Computed values

tetragonal ZnNa2SiSe4 (I-4), at 4 GPa / TASK / conduction-band effective mass 1.00 m0
cubic CuPd7 (Fm-3m) / PBEsol / mean density of states in a window of roughly ±0.2 eV centred on EF 1.641 states/eV per atom / arithmetic mean of the Voigt and Reuss shear moduli 57.96 GPa / isotropic Young's modulus in the Voigt–Reuss–Hill (VRH) scheme 158.5 GPa / elastic stiffness c11 243.7 GPa / elastic stiffness c12 176.3 GPa / elastic stiffness c44 83.29 GPa
full-Heusler Fe2TiGe / HSE06 / E_f -0.1 eV/atom
trigonal V2W2SSe7 (P3m1) / LDA / total magnetic moment per atom 0.1 μB per atom
tetragonal CdZn4S4Te (I4/m) / PBEsol / volume per atom 18 Å^3/atom
CaLu2TiP4 (P2/m) / SCAN+rVV10 (remark: doubtful: it includes the strain energy of another functional's geometry) / E_f -1.4 eV/atom
tetragonal BiHfMg (P4/nmm) / LDA / mean density of states in a window of roughly ±0.2 eV centred on EF 0.316 states/eV per atom
SbSeCl (P63mc) / GW (G₀W₀@PBE) / theoretical minimum direct band gap 1.586 eV
monoclinic PtZrS4 (P2/m), +1% uniaxial strain along [001], other dimensions held / evGW0@r2SCAN / theoretical band gap 1.7 eV
rhombohedral Al4InN2P3 (R3m), +2% biaxial strain in the (0001) plane, other dimensions held / PBEsol / strain-induced change in total energy 9.523 meV/atom / ⟨σ∥⟩ (tension positive) 4.335 GPa
tetragonal AgCoTi2 (I4/mmm) / r²SCAN (remark: doubtful) / mean density of states in a window of roughly ±0.2 eV centred on EF 0.900 states/eV per atom / near-EF spin polarization 0.09 % / arithmetic mean of the Voigt and Reuss shear moduli 44.51 GPa / isotropic Young's modulus in the Voigt–Reuss–Hill (VRH) scheme 118.4 GPa / elastic stiffness c11 147.3 GPa / elastic stiffness c12 83.09 GPa
orthorhombic AgCuCo6 (Pmm2), at 2.5 GPa / PBEsol / volume per atom 11 Å^3/atom
monoclinic In5BAs6 (Pm), +2% biaxial strain in the (001) plane, other dimensions held / r²SCAN / reflectivity at 589 nm 37.48 % / optical constant n at 589 nm 3.733 / imaginary part of the refractive index at 589 nm 1.217 / optical constant n at 193 nm 1.181 / imaginary part of the refractive index at 193 nm 2.399
rhombohedral LuMg2SbO6 (R3), on the lattice of Mg2ScSbO6 / DD-PBE0 / theoretical minimum direct band gap 6.493 eV
Sr6IrO (P-31m), +0.8% uniaxial strain along [0001] / r²SCAN / mean lateral strain ε_lat -0.134 %
MnCo4Ni4 (I4/mmm) / MACE-MPA-0 (machine-learned potential) / lowest zone-centre optic mode frequency (negative when imaginary) 146.8 cm-1
orthorhombic Nb2TiZr3Ge4 (Amm2) / r2SCAN+rVV10 / E_f -0.8 eV/atom
monoclinic ScPS2 (C2/c) / r²SCAN / density 2.919 g cm⁻³ / mean nearest-neighbour (NN) spacing 2.272 angstrom / a 13.48 angstrom / unit-cell parameter b 3.900 angstrom / unit-cell edge length c 6.164 angstrom / lattice angle β of the conventional cell 100.5 deg
orthorhombic AlY (Cmcm) / rev-vdW-DF2 / mean density of states in a window of roughly ±0.2 eV centred on EF 1.182 states/eV per atom / average Fermi velocity 2.681 10⁵ m/s
antiperovskite Ba3SnO (Pm-3m), +3% biaxial strain in the (001) plane / r2SCANh+SOC / theoretical band gap 0.3 eV
trigonal Sn3Ti2S6Se4 (P3m1) / rev-vdW-DF2 (remark: doubtful: the gap is so narrow that the bands may be crossed or inverted) / theoretical minimum direct band gap 0.208 eV
cubic SnNiRe (P-43m), at 10 GPa / PBEsol / total magnetic moment per atom 0.0 μB per atom
tetragonal V2FeSi2 (P4/mbm) / PET-OMat-S (machine-learned potential) (remark: doubtful: it relaxed to a cell whose proportions differ from the given one's by over 8%) / incompressibility 186 GPa
CoNi7 (Fm-3m) / TASK / mean density of states in a window of roughly ±0.2 eV centred on EF 1.348 states/eV per atom / near-EF spin polarization -83.27 % / largest atomic spin magnetic moment 2.065 Bohr magnetons
cubic Au3Mo4O12 (Im-3), -1% biaxial strain in the (001) plane / PBEsol+DMFT / largest long-lived d-shell local moment in the paramagnetic state 0.175 Bohr magnetons / maximum short-time (τ = 0) d-shell moment 1.649 Bohr magnetons / m*/m_band 1.183
hexagonal Ta3WTe8 (P-6m2), at 8 GPa / SCAN / mean density of states in a window of roughly ±0.4 eV centred on EF 0.573 states/eV per atom
orthorhombic MnTlAgTe2 (F222) / GAM / total magnetic moment per atom 0.0 μB per atom
triclinic C18H10F3NO6S4 (P-1), at 3 GPa / LDA / conduction-band effective mass 5.35 m0
Ca2Ag2MnNi7 (Pm) / r²SCAN / density 7.360 g cm⁻³ / mean nearest-neighbour (NN) spacing 2.578 angstrom / a 4.941 angstrom / unit-cell parameter b 4.970 angstrom / unit-cell edge length c 6.999 angstrom / lattice angle β of the conventional cell 90.55 deg
γ-Sn2Bi2O7, +2% uniaxial strain along [110] / TASK / photon energy at which the absorption coefficient reaches 10 μm⁻¹ 4.816 eV / reflectivity at 589 nm 13.84 % / optical constant n at 589 nm 2.185 / imaginary part of the refractive index at 589 nm 0.000 / optical constant n at 193 nm 2.678 / imaginary part of the refractive index at 193 nm 1.313
KNbO3 (Pm-3m), +3% uniaxial strain along [001] / r²SCAN / photon energy at which the absorption coefficient reaches 10 μm⁻¹ 2.730 eV / reflectivity at 589 nm 20.77 % / optical constant n at 589 nm 2.675 / imaginary part of the refractive index at 589 nm 0.000 / optical constant n at 193 nm 1.441; vs observed: unstrained KNbO3 (Amm2): refractive index = 2.33 (at 633 nm)
orthorhombic PtRh2Mo (Pmm2) / r²SCAN / volume per atom 15 Å^3/atom